First-principles data

With PBE, we obtain for ordered Ge₀.₁₂₅Si₀.₈₇₅ (R3) an a of 9.484 Å, a c-axis lattice parameter of 5.796 Å, a crystal density of 2.971 g/cc and a ⟨dNN⟩ of 2.355 Å. Calculations on Sn2Pt2S7Se (Cm) (-1.5% uniaxial strain along [100]) with r²SCAN+D3(BJ) yield an a of 12.97 Å, a lattice constant b of 3.622 Å, a c-axis lattice parameter of 12.46 Å, a crystal density of 5.985 g/cc, a ⟨dNN⟩ of 2.454 Å and a minimum distance from Pt to its nearest neighbors of 2.384 Å.